Calculated properties

[HISS] an O vacancy near the interface of amorphous Al2O3 on amorphous InGaZn4O7, 2.1 Å into the amorphous Al2O3 from interface 2, at a site bonded to 3 Al (remark: one site in one model; one charge is only metastable; a nearby site is lower; a lower state of another sort isn't counted; not converged with the cell's size; a lower structure may be missing; the same calculation in HSE06 missed its lab check): Fermi level above the amorphous InGaZn₄O₇ VBM at which charge states +2 and +1 have equal formation energy = 4.06 eV, Fermi level above the amorphous InGaZn₄O₇ VBM at which charge states +2 and 0 have equal formation energy = 3.43 eV